Computed values

TASK predicts that a Ga dangling bond (backed by two As and one O) with Si in place of the Ga near the interface of Al2O3 on cation-terminated In0.5Ga0.5As(001) (0.4 Å into the In<sub>0.5</sub>Ga<sub>0.5</sub>As from interface 1, its upper cation-terminated (001) face against Al<sub>2</sub>O<sub>3</sub>) (remark: one site in one model; shallow levels aren't counted; the defect moves or rebonds away from this site) has an energetically favoured charge state with E<sub>F</sub> at the top of the In<sub>0.5</sub>Ga<sub>0.5</sub>As valence band of 2 e and a thermodynamically stable charge state at E<sub>F</sub> = E<sub>CBM</sub> in In<sub>0.5</sub>Ga<sub>0.5</sub>As of 0.00 e.